PBEsol run on monoclinic Ba2Cu2BiS5 (barium copper bismuth sulfide) [C2/m, monoclinic] finished: Debye temperature Θ_D from the average sound velocity = 254.1 K
r2SCAN run on tetragonal intermetallic TiAgCuAl [P4mm, tetragonal], (110) surface, 6.0 Å film finished: ⟨d_NN⟩ = 2.589 Å, slab thickness between the outermost nuclei = 4.154 Å, shortest interatomic distance = 2.446 Å
HSE06 run on La2ZrO5 [Cmcm], neutral La vacancy, 32-atom cell, from the pure elements (remark: doubtful: it includes the strain energy of another functional's geometry) finished: formation energy = 12.20 eV
r2SCAN run on monoclinic Y4CTe2 [C2/m, monoclinic], (001) surface, 7.3 Å film finished: E_surf = 0.52 J m⁻²
SevenNet-l3i5 (machine-learned potential) run on tetragonal IrLaSbO [P4/nmm, tetragonal], (100) surface, 6.3 Å film finished: E_surf = 0.86 J m⁻²
PBEsol run on tetragonal Cu8SiGe3 [I4mm, tetragonal] finished: mean atomic volume = 13.3 Å^3/atom
vdW-DF3-opt1 run on B2 CuPd [Pm-3m, cubic], Hf atom occupying a Cu lattice site, 25% Hf (remark: doubtful: the average over energy may be far from the value at the Fermi level itself, and can even change the other way) finished: DOS within ~0.4 eV of E_F = 0.386 states/eV per atom
PBEsol run on monoclinic Al2B4N5As [Cm, monoclinic], neutral vacancy on the Al sublattice (site 1 of 2), 24-atom cell, from the pure elements finished: formation energy = 3.69 eV
r2SCAN run on orthorhombic intermetallic Ca6Pd5Ag [Cmmm, orthorhombic] finished: ΔE_f = -0.61 eV atom⁻¹
vdW-DF3-opt2 run on hexagonal intermetallic Cu5Al [P-62m, hexagonal], (10-10) surface, 15.3 Å film finished: WF = 4.71 eV
optB86b-vdW run on rhombohedral SrNiSi2 (strontium nickel silicide) [R3m, rhombohedral] finished: DOS within ~0.2 eV of E_F = 0.386 states/eV per atom, average electron speed at the Fermi level = 4.172 10⁵ m/s
HSE06 run on hexagonal Hf2Zr3Sb3 (hafnium zirconium antimonide) [P63/mcm, hexagonal], neutral H at an interstitial site, 32-atom cell finished: DOS within ~0.4 eV of E_F = 0.590 states/eV per atom
r²SCAN-L run on RuI3 [P-31m] finished: net magnetic moment μ = 0.24 μB/atom
PBEsol run on MnFe4PtNi2 [Cm], (010) surface, 5.4 Å film finished: DOS within ~0.2 eV of E_F = 0.915 states/eV per atom, spin polarization near E_F = -49.43 %, highest spin moment of any atom = 3.995 μ_B
rVV10 run on hexagonal W2N3 (ditungsten trinitride) [P63/mmc, hexagonal], B atom occupying a N lattice site (3-fold site), 1 in 24 finished: DOS within ~0.4 eV of E_F = 0.248 states/eV per atom
CHGNet 0.3.0 (machine-learned potential) run on orthorhombic W2TiVO8 (tungsten titanium vanadium oxide) [Imm2, orthorhombic] (remark: doubtful: it relaxed to a cell whose proportions differ from the given one's by over 8%) finished: mean atomic volume = 11.5 Å^3/atom